Calculations on Ga4NAs2P (#160) with mBEEF yield a DOS near E_F (about ±0.2 eV) of 0.053 states/eV per atom.

Calculations on CuSnBi (#166) with HISS (remark: doubtful: it relaxed to a cell whose proportions differ from the given one's by over 8%) yield a DOS near E_F (about ±0.2 eV) of 0.180 states/eV per atom.

With AM05, we obtain for Ta2TiGe (Cmcm) a DOS near E_F (about ±0.2 eV) of 0.723 states/eV per atom.

Calculations on AgCu2Cl4 (#111) (external pressure of 2 GPa) with AM05 (remark: doubtful: the average over energy may be far from the value at the Fermi level itself, and can even change the other way) yield a DOS near E_F (about ±0.2 eV) of 1.024 states/eV per atom.

With vdW-DF-cx, we obtain for WCo5 (#65) a DOS near E_F (about ±0.2 eV) of 1.263 states/eV per atom, a DOS spin polarization near E_F of -28.96 % and a maximum atom-resolved spin moment of 1.171 Bohr magnetons.

With optB86b-vdW, we obtain for NiWSb2 (#194) a DOS near E_F (about ±0.2 eV) of 0.434 states/eV per atom.

With TASK, we obtain for Pd2Pt6Ga (Imm2) a DOS near E_F (about ±0.2 eV) of 0.929 states/eV per atom.

With r2SCAN, we obtain for ScPt2Zn2 (P4/mmm) a DOS near E_F (about ±0.2 eV) of 0.534 states/eV per atom.